First-principles data

Hf2Nb3C2N3 [C2/m], (100) surface, 9.2 Å film by PBEsol -> theoretical band gap 0.00 eV
Au1 Br3 K1 [C2/m], (100) surface plane, 10.8 Å thin film by HSE06 -> valence band maximum below the vacuum level 6.16 eV
In2 O4 Sr1 [P21/m] by PBEsol -> strong-absorption onset (α = 10 μm⁻¹) 3.357 eV, spectral reflectance at 589 nm 13.96 %, index of refraction n for 589 nm light 2.193, k at 589 nm 0.001, index of refraction n for 193 nm light 2.250, k at 193 nm 0.823
Cu1 Ni1 P1 [F-43m], Zn at the Ni position (Zn_Ni), 1 out of 8 by optB88-vdW (remark: doubtful: it includes the strain energy of another functional's geometry) -> substitution energy E_sub 0.51 eV
Bi1 Te2 Y3 [C2/m], (010) surface plane, 13.0 Å thin film by r2SCAN -> surface energy σ 0.74 J m-2
GeS [R3m] by PBEsol -> unit cell dimension a 3.761 Å, lattice parameter c 9.409 Å
La2Sc [R32], (10-10) surface, 5.3 Å film by HSE12s+SOC -> WF 3.04 eV
In1 Pd4 Sr1 [F-43m], Cu at the Pd position (Cu_Pd), 1 out of 16 by HSE06 -> substitution energy E_sub 0.23 eV
ZrP2O6F2 [P-3m1] by SevenNet-l3i5+D3(BJ) (machine-learned potential) -> lowest zone-centre optic mode frequency (negative when imaginary) 42.19 cm-1
Nb14 Sn1 Zn1 [P4/mmm] by N12 -> mean density of states in a window of roughly ±0.4 eV centred on EF 1.101 states/eV per atom
In1 Pt4 Sc3 [R-3m], (10-10) surface plane, 4.0 Å thin film by r2SCAN -> mean density of states in a window of roughly ±0.2 eV centred on EF 0.589 states/eV per atom
Co1 Pd2 Sc4 Zn1 [R-3m], neutral Sc vacancy (V_Sc) (next to 3 Co, 4 Pd, 6 Sc and 1 Zn), pure-element reservoirs, 32-atom supercell by r2SCAN -> defect formation enthalpy ΔHf 1.51 eV
As1 Cu1 Se2 [Pnma], 2D form, layer number N = 1 by HSE12s+SOC -> valence band maximum below the vacuum level 4.93 eV
Pd4 Rh1 Y5 [P4/mmm], (110) surface plane, 7.3 Å thin film by PBEsol -> WF 3.47 eV
HfZrAg [P4/nmm] by PBEsol -> mean density of states in a window of roughly ±0.4 eV centred on EF 0.898 states/eV per atom
chalcopyrite CdGeP2 [I-42d], Pd substituting for Ge, 6.25% Pd by r2SCAN -> net spin magnetic moment per cell 1.999 Bohr magnetons, largest single-site spin moment (m_max) 0.440 Bohr magnetons